DFT results

## [Ga(HS)(H2O)5]²⁺ in aqueous solution, octahedral, singlet; ligand, in any protonation state: sulfide
ωB97M-V/SMD//B3LYP-D4 with no outer waters results
Wiberg bond order from Ga to HS: 0.90
Ga–OH₂ bond order (Wiberg): 0.36